Within r2SCAN, crystalline AlTa/a-ZrO2 (remark: a learned potential made the glass; this method failed its lab check) is found to have an eWF of 3.820 eV.
Hf3Ga on amorphous HfO2 was studied in r2SCAN (remark: a learned potential made the glass; this method failed a lab check: effective work function on HfO₂), where its eWF equals 3.614 eV.
Within r2SCAN, crystalline RuW/a-Al2O3, interfacial oxygen 2 nm⁻² (remark: a learned potential made the glass; this method failed its lab check) is found to have an eWF of 4.758 eV.
Within r2SCAN, crystalline Zr3Sc/a-Al2O3, interfacial oxygen 7 nm⁻² (remark: a learned potential made the glass; this method failed its lab check) is found to have an eWF of 3.287 eV.
Within r2SCAN, largely disordered PtTl/a-Al2O3, interfacial oxygen 2 nm⁻² (remark: a learned potential made the glass; this method failed its lab check) is found to have an eWF of 5.212 eV.
Tc3Ni/a-ZrO2 was studied in r2SCAN (remark: a learned potential made the glass; this method failed a lab check: effective work function on HfO₂), where its eWF equals 4.263 eV.
largely disordered NiY on amorphous ZrO2 with 2 O/nm² between them was studied in r2SCAN (remark: a learned potential made the glass; this method failed its lab check), where its eWF equals 3.638 eV.
Within r2SCAN, Hf3Sc/a-HfO2 (remark: a learned potential made the glass; this method failed a lab check: effective work function on HfO₂) is found to have an eWF of 3.480 eV.
largely disordered Ca3Ru/a-HfO2, interfacial oxygen 4.5 nm⁻² was studied in r2SCAN (remark: a learned potential made the glass; this method failed its lab check), where its eWF equals 3.458 eV.
Within r2SCAN, TcSi/a-Al2O3 (remark: a learned potential made the glass; this method failed a lab check: effective work function on HfO₂) is found to have an eWF of 4.309 eV.
Be3Pt/a-ZrO2 was studied in r2SCAN (remark: a learned potential made the glass; this method failed a lab check: effective work function on HfO₂), where its eWF equals 3.810 eV.
largely disordered AlZn/a-Al2O3, interfacial oxygen 4.5 nm⁻² was studied in r2SCAN (remark: a learned potential made the glass; this method failed its lab check), where its eWF equals 3.963 eV.
largely disordered Zr3Pb on amorphous ZrO2 with 4.5 O/nm² between them was studied in r2SCAN (remark: a learned potential made the glass; this method failed its lab check), where its eWF equals 3.491 eV.
Within r2SCAN, crystalline W/a-Al2O3, interfacial oxygen 4.5 nm⁻² (remark: a learned potential made the glass; this method failed its lab check) is found to have an eWF of 4.483 eV.
Mg/a-HfO2 was studied in r2SCAN (remark: a learned potential made the glass; this method failed a lab check: effective work function on HfO₂), where its eWF equals 3.227 eV.
Within r2SCAN, crystalline Mo3HfN4 on amorphous ZrO2 with 2 O/nm² between them (remark: a learned potential made the glass; this method failed its lab check) is found to have an eWF of 4.237 eV.